Calculated properties

Crystal	Case	Theory	Remark	Result
gas-phase reaction Cu(nacnac)(thf) → Cu(nacnac) + THF	nacnac: N,N'-dimethyl-2,4-pentanediiminato, thf: tetrahydrofuran	ωB97M-V//PBE0-D3(BJ)	this method missed its lab check	ΔH_diss(298 K) of the bond 46.9 kJ/mol; ΔG_rxn at 298 K and 1 bar 1 kJ/mol; ΔG_rxn at 500 K and 1 bar -34 kJ/mol; ΔG_rxn at 700 K and 1 bar -68 kJ/mol
amorphous InGaZnO4 (a-InGaZnO4)	O atom (neighbours Ga at 1.95 Å (which has 5 O), Zn at 2.06 Å (4 O), In at 2.12 Å (5 O), In at 2.29 Å (5 O); 1.58 Å from the defect) at an O vacancy (charge +2; the missing O was bonded to 1 In, 1 Ga and 2 Zn; nearest metals Ga at 2.0 Å, Zn at 2.1 Å, Zn at 2.2 Å, In at 2.4 Å and Ga at 3.5 Å), 1 eV broadening, energy scale calibrated to ZnO's measured peak	r2SCAN with a full core hole	such values missed their lab check; a learned potential made the glass	O K-edge NEXAFS peak position (5th of 5) 545.0 eV
gas-phase dissociative electron attachment e⁻ + ZnEt(OSiH3) → ZnEt + SiH3O⁻	-	r2SCAN-D4//ωB97X-D3(BJ)	not checked against measurements	thermochemical threshold Eth(0 K) 1.34 eV
the aqueous cleavage of the Si-C bond of Si(OH)2F-CH3 (a cluster model of a low-k organosilicate) by HF2⁻	3 further explicit waters, etchant at 1 mol/L, direct path with no adduct	ωB97M-V/SMD//B3LYP-D4	this method missed its lab check	Gibbs energy of activation at 25 °C taken as the largest increase from the reactants or any preceding minimum 142.7 kJ/mol; log₁₀(k_TST/s⁻¹) per bond (25 °C, [etchant] = 1 M) -12.2; log_10 of the per-bond second-order Eyring rate constant (M⁻¹ s⁻¹) at 25 °C in the dilute limit -12.2
aqueous conversion of [VO(H2O2)(O2)2]⁻ (roughly pentagonal pyramidal, singlet, ligand bound by 4 O and 1 OH, protonated at O and coordinated O) to [VO(HO2)2(O2)]⁻ (square pyramidal, singlet, ligand bound by 4 O, protonated at O ×2)	balanced by liquid water; ligand, in any protonation state: peroxide	ωB97M-V/SMD//B3LYP-D4 with no outer waters	not checked against measurements	Gibbs energy change under standard-state conditions at 25 °C 0.5 kJ/mol
Si-terminated (10-11) slab of hexagonal MoSi2 with adsorbed cyclic CCHCHCHCHCH	-	rev-vdW-DF2	this method missed its lab check	energy of formation from CH4(g) and H2(g) 6.05 eV
methylated amorphous SiO2 with 2.8 × 10¹⁴ Si-CH3/cm² and 1.4 × 10¹⁴ OH/cm² (SiOCH model)	(tert-butyl)phosphine adsorbed, 1.45 nm² cell, gas at 10 Pa	transition-state theory on rev-vdW-DF2//r2SCAN+rVV10	not checked against measurements; one patch of a glass that a learned potential made; the slab may have a lower form	log₁₀ of the equilibrium fractional surface coverage of the undissociated molecule at 250 °C, reactions excluded -7.4
gaseous BMe(OEt)	name: ethoxo(methyl)boron	ωB97M-V//ωB97X-D3(BJ)	-	contribution of boron 2p atomic orbitals to the molecular orbital that loses an electron on vertical ionization 46 %; contribution of boron 2s atomic orbitals to the molecular orbital that loses an electron on vertical ionization 23 %; contribution of oxygen 2p atomic orbitals to the molecular orbital that loses an electron on vertical ionization 9 %; contribution of hydrogen 1s atomic orbitals to the molecular orbital that loses an electron on vertical ionization 6 %; contribution of carbon 2p atomic orbitals to the molecular orbital that loses an electron on vertical ionization 4 %; proportion of the orbital losing an electron on vertical ionization that is not described by the free atoms' occupied shells 9 %